Computed values

PW91 gives ordered In₀.₅Ga₀.₅P₀.₅Sb₀.₅ [Pmm2] (remark: doubtful: it includes the strain energy of another functional's geometry) an E_form of -0.17 eV/atom.

DFT-PBE predicts that Zr₄Mn₂In₅ [P2/m] has an E_form of -0.22 eV/atom.

optB88-vdW gives ZnAlC [F4̄3m] an E_form of 0.76 eV/atom.

AM05 predicts that MgLi₂P [Pnma] (remark: doubtful: it includes the strain energy of another functional's geometry) has an E_form of -0.46 eV/atom.

SevenNet-0 (machine-learned potential) predicts that TiZnTe4 [P2/m] (remark: doubtful: it includes the strain energy of another functional's geometry) has an E_form of -0.46 eV/atom.

PET-OMat-S (machine-learned potential) predicts that PdRuSi [P6̄2m] has an E_form of -0.42 eV/atom.

MACE-MPA-0 (machine-learned potential) gives Hg5MnSe2Te4 [Cm] an E_form of -0.22 eV/atom.

DFT-PBEsol predicts that Na₂Co₃P₂Cl₂ [C2/c] has an E_form of -0.42 eV/atom.

DFT-PBEsol gives ordered Ta₀.₂₅Nb₀.₇₅N [R3̄m] an E_form of -1.14 eV/atom.

SevenNet-0 (machine-learned potential) predicts that ordered Ga₀.₅Al₀.₅Sb [R3m] has an E_form of -0.17 eV/atom.

MACE-MPA-0 (machine-learned potential) gives ordered YAl₂.₅In₀.₅ [I4/mmm] an E_form of -0.39 eV/atom.

PET-MAD-S 1.6 (machine-learned potential) gives NbMoN₂ [R3̄m] (remark: doubtful: it relaxed to a cell whose proportions differ from the given one's by over 8%) an E_form of -0.64 eV/atom.